We ran transition-state theory on r2SCAN+rVV10 on the reaction Si-O + H2O → Si-OH + H-O of one molecule with one Si-O bond in amorphous TiSi2O6 (at one 1.64 Å bond picked for a low product, with the attacked Si bonded to 4 O, and the leaving O to 1 Si and 1 Ti at an angle of 140° to the bond) (remark: not checked against measurements; a learned potential made the glass; other bonds change too; the search is unsure in glasses with a metal; includes the molecule's move from another atom, where it may react more easily; no tunnelling or back reaction) and found that its log10 of the reaction rate constant k in s⁻¹ at 400 °C, starting from the molecular precursor state beside the bond is 4.6 and its log10 of the reaction rate constant k in s⁻¹ at 900 °C, starting from the molecular precursor state beside the bond is 8.2.

We ran harmonic transition-state theory on RPBE//rev-vdW-DF2 on the reaction NH3* → NH2* + H* on Ru(0001) precovered with 1.3 COD per nm² (1.59 nm² cell, cod: 1,5-cyclooctadiene) and found that its log10 of the forward rate coefficient in s⁻¹ at 200 °C is 1.2, its log10 of the forward rate coefficient in s⁻¹ at 300 °C is 3.2, its log10 of the forward rate coefficient in s⁻¹ at 400 °C is 4.7 and its lg(k_rev/s⁻¹) at 300 °C, site-normalised, unit coverages is 2.2.

We ran r2SCAN on HSE06 geometries on N on O's site next to N on O's site in MgO (Fm-3m) (charge -1, spin 1/2, about D2h symmetry, nucleus: Mg with 2 N at 2.09 to 2.10 Å and 4 O at 2.11 to 2.16 Å, 2.09 Å from the atom with the most spin, mean of 2 alike) (remark: the isotropic part lacks core polarization) and found that its isotropic hyperfine constant a(²⁵Mg) is 7.65 MHz and its axial component b of the ²⁵Mg hyperfine tensor (A_∥ = A_iso + 2b) is -0.78 MHz.

We ran HSE06-D3(BJ) on r2SCAN+rVV10 geometries on 1L-SnS2 on polar 1L-Ga2Se3 (α-In2Se3 type) ((1×1)/(1×1) heterostructure, polar layer lattice-matched by strain, upon switching its polarization from away from to toward SnS2) (remark: not checked against measurements; rough, as the gap is nearly or fully closed) and found that its variation of the out-of-plane electrostatic potential step Δφ (upper vacuum minus lower vacuum) is 2.818 V.

We ran r2SCAN+rVV10 on the reaction H(g) → H(surface) on initially unpassivated 4H-SiC(11-20) with 3.7 nm⁻² adsorbed H (periodic surface cell, 1.07 nm² in area) (remark: this method missed its lab check on metals) and found that its mean differential reaction energy over the range from zero to this coverage is -3.62 eV.

When a substitutional Au impurity at the N site in Ta4N5 (I4/m, tetragonal) (most stable of the symmetry-inequivalent sites, chemical-potential limits from the pure elements or the onset of spontaneous vacancies, other compounds neglected) is calculated with optB86b-vdW on r2SCAN geometries (remark: not checked against measurements), the defect formation energy of dissolved Au, Ta-rich chemical potentials, bulk Au reference is 2.88 eV and the defect formation energy of dissolved Au, N-rich chemical potentials, bulk Au reference is 4.92 eV.

We ran RPBE//rev-vdW-DF2 on SiHCl3* dissociation to SiHCl2* + Cl* on the Ni/Si termination of NiSi(111), EtCp-precovered at 1.9 nm⁻² (slab area 1.54 × 10⁻¹⁴ cm² per cell) (remark: the layer rearranges into a higher form than its reference, and a lower one may exist; the reactant is unbound in this method, so this means little) and found that its activation energy from the adsorbed reactant is 1.38 eV.

When gaseous GaMe2(NMe2) (name: (dimethylamido)dimethylgallium) is calculated with G0W0@ωB97X-D3(BJ)//ωB97X-D3(BJ), the ionisation energy of occupied level 1, counted from the highest, degenerate levels grouped is 8.2 eV.